According to rev-vdW-DF2, the reaction Si3H8* → SiH3SiH2* + SiH3* on Si-terminated CoSi2(111) precovered with 0.7 iPr-dad per nm² (1.49 nm² cell, iPr-dad: 1,4-diisopropyl-1,4-diazabutadiene) has a d$_{TS}$(Si–Si) of the breaking bond of 2.58 Å, a magnitude of the imaginary vibrational wavenumber at the saddle point, slab kept rigid of 168 1/cm, a q$_{ads}$(TS), net Bader charge of -0.07 e and a ZPE correction to E$_a$,fwd of -0.03 eV.
According to rev-vdW-DF2, cleavage of Si$_2$H$_6$* to 2 SiH$_3$* on Si-terminated Mo$_3$Si(110) at 3.0 CO nm⁻² precoverage (slab area 1.35 × 10⁻¹⁴ cm² per cell) has a d$_{TS}$(Si–Si) of the breaking bond of 3.27 Å, a magnitude of the imaginary vibrational wavenumber at the saddle point, slab kept rigid of 112 1/cm, a q$_{ads}$(TS), net Bader charge of -0.35 e and a ZPE correction to E$_a$,fwd of 0.00 eV.
At the rev-vdW-DF2 level, the reaction Si3H8* → SiH3SiH2* + SiH3* on Ru/Si-terminated CsCl-type RuSi(110) precovered with 2.1 tmm per nm² (0.97 nm² cell, tmm: trimethylenemethane) (remark: the barrier may be far too high, as the path may not begin at the reactant's lowest pose; the layer rearranges into a higher form than its reference, and a lower one may exist) shows a d$_{TS}$(Si–Si) of the breaking bond of 3.62 Å, a magnitude of the imaginary vibrational wavenumber at the saddle point, slab kept rigid of 115 1/cm, a q$_{ads}$(TS), net Bader charge of 0.02 e and a ZPE correction to E$_a$,fwd of -0.08 eV.